Simulation summary

Crystal & Space group & System & Theory & net μ$_{spin}$ per cell [μ_B] & Maximum spin magnetic moment on a single atom [μ_B] \\
\hline
Ca$_{3}$CoRhO$_{6}$ & R-3c & V$_{\mathrm{Co}}^{×}$, 44-site supercell & GGA-PBEsol & 13.37 & 2.700 \\